First-principles data

According to r2SCAN+rVV10, the band of the N-H stretch of hydrogen-bonded NH bonded to two Si (2 modes per cell) at the reacting site before the step O-H* + HfCl4 → O-HfCl3* + HCl on (0001)-oriented β-Si₃N₄ with 6.0 OH and 6.0 NH surface species per nm² (1.5 nm² cell) (remark: such values missed their lab check in r2SCAN+rVV10) has a harmonic freq. (intensity-weighted avg.) of 3406 cm-1 and a harmonic vibrational frequency upon H-to-D isotopic substitution of 2488 cm-1. At the r2SCAN+rVV10//rev-vdW-DF2 level, H₂O₂ adsorbed on Ir(111) precovered with 2.5 Me-amd per nm² (1.61 nm² cell, Me-amd: N,N'-dimethylacetamidinate) (remark: the same calculation in rev-vdW-DF2 missed its lab check on clean surfaces) shows a binding energy to the surface (negative if bound) of -0.94 eV. At the PBEsol level, interstitial oxygen diffusion in cubic calcium fluoride (path: the lowest for long-range travel, charge 0) (remark: a rival form or path lies close; not checked against measurements) shows a volume of migration, defined as +∂Em/∂p of 6.1 Å3, a strain derivative of the migration barrier for biaxial strain in the (001) plane (tensile positive), minimum over orientations of -59 meV/%, a dE_m/dε for in-plane biaxial strain, (001) plane (ε > 0 in tension, max. over orientations) of -25 meV/%, a min. dE_m/dε over orientations (uniaxial stress ∥ [110], tensile ε > 0) of -30 meV/% and a (∂Em/∂ε)_max over orientations, uniaxial stress along [110], tension positive of 17 meV/%. At the r2SCAN level, La_i in amorphous GeO₂ (charge +1, mean over cells) (remark: not checked against measurements; a learned potential made the glass; a lower path may be missing; charge or spin leaves the guest in some cells) shows an effective migration barrier over 10 Å, measured from the lowest site of 3.17 eV. At the r2SCAN on r2SCAN+rVV10 geometries level, a surface O atom (bonded to H and Si, and to B of the adsorbate; donating an H bond to O; 0.1 Å below the adsorbate-free surface's top heavy atom) beside intact adsorbed BCl3 on α-quartz SiO₂(10-10) bearing 7.6 vicinal Si-OH per nm² (coverage 0.76 per nm²) shows a ground-state partial charge on O from Bader analysis of -1.57 e and a Bader charge on O in the core-hole state, including the charge of the hole of -0.93 e. According to PBEsol, molybdenum atoms randomly occupying tantalum lattice sites in tantalum carbide (TaC) (Fm-3m) (12.0 per 100 lattice sites, or 24% of the Ta sites) has a ρ of 13.2 g/cm³ and a (V − V_perfect)/V_perfect at equal number of lattice sites (uncertainty ≥ 0.5 pp) of -1.3 %. At the RPBE//r2SCAN+rVV10 level, the reaction NH2* → NH2(g) (desorption of a radical) at a surface C atom on otherwise hydrogen-terminated diamond(111) (a neighbouring C bears H, 0.88 nm² cell) (remark: not checked against measurements) shows a desorption energy (E_des) of 3.04 eV. At the PBEsol on HSE06 geometries level, a germanium vacancy defect paired with hydrogen at an interstitial site (v_Ge–Hᵢ) in alpha-quartz germania (charge 0, spin 1/2, about C1 symmetry, nucleus: Ge with 4 O at 1.73 to 1.78 Å, 1.78 Å from the atom with the most spin) shows a ⁷³Ge NQCC (eQV_zz/h) of -9.88 MHz and a Voronoi spin population of the atom of -0.007 electrons. At the r2SCAN+rVV10 level, the reaction Al-N + CH3OH → Al-OCH3 + H-N of one molecule with one Al-N bond in AlN in non-crystalline form (at one 1.9 Å bond picked for a low transition state, with the attacked Al bonded to 4 N, and the leaving N to 5 Al at angles of 85°, 96°, 104° and 133° to the bond, in the product) (remark: a learned potential made the glass; other bonds change too; the attacked bond doesn't fully break) shows a distance between the attacked Al and the leaving N of 2.11 Å, an Al–O_mol distance at the attacked Al of 2.23 Å, a distance between the attacking molecule's oxygen and the transferring hydrogen of 1.49 Å and a distance between the leaving N and the transferred H of 1.07 Å. At the r2SCAN on HSE06 geometries level, an aluminum dopant on a silicon site paired with a fluorine dopant on an oxygen site (Al_Si–F_O) in hafnon (hafnium silicate) (charge -1, spin 1/2, about Cs symmetry, nucleus: O with 1 Si at 1.60 Å and 2 Hf at 2.18 to 2.19 Å, 2.18 Å from the atom with the most spin, mean of 2 alike) (remark: this charge is never the stable one) shows a Voronoi spin population of the atom of 0.038 electrons. At the r2SCAN level, a lithium dopant on a gallium site paired with a nitrogen dopant on an oxygen site (Li_Ga–N_O) in β-gallium(III) oxide (C2/m) (charge +2, at a 3-fold site of O and a 4-fold site of Ga, C1 symmetry, local vibrational mode: the 2nd highest of 3, an asymmetric O-N-O stretch) (remark: its lab check passed, but had no case like this) shows a ν_harm(¹⁵N) − ν_harm(¹⁴N) for isotopic substitution of the defect N of -20.5 cm-1. At the PBEsol + non-self-consistent spin-orbit coupling on rescaled r2SCAN geometries level, a freestanding (001) thin film (t = 2.95 nm) of niobium arsenide (NbAs) (I4₁md) (20 atomic layers, unlike faces with the top one Nb-terminated, with 8.3 F atoms/nm² adsorbed in an ordered layer on the top face) shows a density of states at the Fermi energy per conductor atom of 0.269 states/(eV atom). At the r2SCAN level, the 102 O atoms in amorphous indium gallium zinc oxide with an atomic ratio of In:Ga:Zn = 3:2:1 (defect-free, quenched sample 4) (remark: not checked against measurements; a learned potential made the glass) shows an atom-to-atom spread (1σ) of the initial-state O 1s shift of 0.35 eV, a most negative initial-state O 1s XPS chemical shift from the mean binding energy of -1.16 eV and a highest initial-state O 1s core-level shift (CLS) with respect to the atoms' mean binding energy of 0.91 eV. According to PBEsol, (Zn, Mo)-codoped w-AlN with Zn on 25% and Mo on 8.33% of cation sites (stress-free, one quasi-random Al32Zn12Mo4N48 cell, uniform polarization reversal through the layered hexagonal structure) (remark: not checked against measurements; an electronic state is unsure; a structure has almost no gap, so the k-mesh may be too coarse; a structure wasn't relaxed in its final electronic state) has a ferroelectric switching barrier of 168.9 meV per formula unit and an E_reversed − E_initial (dopants fixed in place) of 19.0 meV per formula unit. According to LAK on r2SCAN geometries, an In atom (bonded to 5 O; 3.65 Å from the defect) at interstitial H (charge -1; as a hydroxyl; nearest metals In at 2.7 Å, In at 2.7 Å, In at 2.7 Å, In at 2.8 Å and Ga at 3.1 Å) in amorphous In-Ga-Zn oxide (In:Ga:Zn = 3:1:1) (remark: such values missed their lab check, which had only other elements; a learned potential made the glass; metals trap two of the electrons, and in HSE06 such forms are almost never as stable as charge +1; includes a lasting rearrangement of the glass) has a QCC C_Q for In-115 of 115 MHz. According to HSE06, Nb on Si's site in 4H-SiC (P63mc) (4H polytype, charge 0, spin 1/2, on the quasi-cubic site of Si, about C1 symmetry) (remark: not fully relaxed) has a summed spin population Σρ(C) of 0.14 electrons, a summed spin population Σρ(Nb) of 0.70 electrons and a summed spin population Σρ(Si) of 0.16 electrons. At the PBEsol level, Ni replacing Mo at a ⟨100⟩ dislocation of edge character in molybdenum (Mo) (Im-3m) (Burgers vector ⟨100⟩, line along ⟨011⟩, glide plane (011), one defect per 8.9 Å of line) shows a nearest-neighbor distance of Ni in the bulk of 2.71 Å and a Löwdin charge of Ni in the bulk of 0.43 e. At the DD-r2SCAN level, Pt on Si's site next to interstitial Li in diamond cubic Si (Fd-3m) (net spin 1 μB at charge 0 and 2 μB at charge -1) (remark: the spin is unsure; such barriers missed their lab check, and real ones can be far lower) shows a classical electron capture barrier at charge 0 from the configuration coordinate diagram of 0.09 eV, a ΔEb for e⁻ capture (Marcus), initial charge state 0 of 0.09 eV and a Marcus barrier for valence-band hole capture by the -1 charge state of 1.49 eV. According to LAK on r2SCAN geometries, an O atom (bonded to 2 Ga and 1 Zn; 3.90 Å from the defect) at an O vacancy holding two H (charge +2; as one H on metal and a hydroxyl; the missing O was bonded to 2 In, 1 Ga and 1 Zn; nearest metals Zn at 2.0 Å, In at 2.2 Å, In at 2.3 Å, Ga at 2.5 Å and In at 3.4 Å) in amorphous indium gallium zinc oxide with an atomic ratio of In:Ga:Zn = 1:2:1 (remark: such values missed their lab check; a learned potential made the glass) has a C_Q (e²qQ/h) of ¹⁷O of 4.49 MHz. At the ωB97X-D3(BJ) level, gaseous TaCl4(Me-amd)⁻ (doublet, anion of: tetrachloro(N,N'-dimethylacetamidinato)tantalum) shows a Hirshfeld charge of the tantalum atom of 0.46 e, a lowest Hirshfeld partial charge on any Cl atom of -0.36 e, a Hirshfeld charge of the most positive chlorine atom of -0.28 e, a Hirshfeld partial charge on N,N'-dimethylacetamidinate of -0.20 e, a Hirshfeld spin population on the Ta atom of 0.75 and a lowest integrated spin density on a single Cl atom (Hirshfeld partitioning) of 0.02. At the r2SCAN on rescaled PBEsol geometries level, a suspended 0.99 nm diameter [110]-oriented nanowire of cobalt (Co) (Fm-3m) (18 atoms per repeat) (remark: not checked against measurements) shows a per-atom excess energy E_exc vs. bulk (0 K) of 0.727 eV atom⁻¹ and a surface excess energy based on nominal area at 0 K of 2.69 J m-2. At the r2SCAN level, an In atom (bonded to 5 O; 3.34 Å from the defect) at interstitial H (charge -1; as H on metal; nearest metals Ga at 1.7 Å, In at 2.2 Å, In at 2.8 Å, Ga at 2.9 Å and Ga at 3.1 Å) in amorphous InGaO_x (In/Ga = 2/1) (remark: not checked against measurements; a learned potential made the glass; the structure isn't a minimum in HSE06; usually not the lowest form at this charge; without the cell's charged background, about 0.2 eV higher per unit of positive charge; with the core hole its sign may differ) shows an In 1s XPS binding energy shift (initial-state approximation) referenced to the mean of all In sites in the defect-free film of 0.17 eV and an In 1s binding energy shift in the initial-state approximation, relative to the same atom without the defect of 0.11 eV. At the r2SCAN level, an O atom (bonded to 4 Zn; 2.79 Å from the defect) at an O vacancy holding one H (charge -1; as H on metal; the missing O was bonded to 4 Zn; nearest metals Zn at 1.9 Å, Zn at 1.9 Å, Zn at 2.0 Å, Zn at 2.5 Å and In at 3.0 Å) in amorphous InZnO_x (In/Zn = 1/5) (remark: such values missed their lab check; a learned potential made the glass; it may ionize in a larger cell; metals trap two of the electrons, and in HSE06 such forms are almost never as stable as charge +1) shows a C_Q (e²qQ/h) of ¹⁷O of 3.75 MHz and a ηQ of 0.07. At the PBEsol on HSE06 geometries level, a fluorine dopant on an oxygen site (F_O) in zircon-type ZrSiO₄ (charge 0, spin 1/2, about Cs symmetry, nucleus: O with 1 Si at 1.63 Å and 2 Zr at 2.20 to 2.26 Å, 2.26 Å from the atom with the most spin) (remark: this charge is never the stable one) shows an isotropic ¹⁷O hyperfine constant A_iso of 4.70 MHz, an electron–nuclear dipolar coupling constant T for ¹⁷O (A∥ = A_iso + 2T) of -0.48 MHz and a Voronoi spin population of the atom of 0.023 electrons.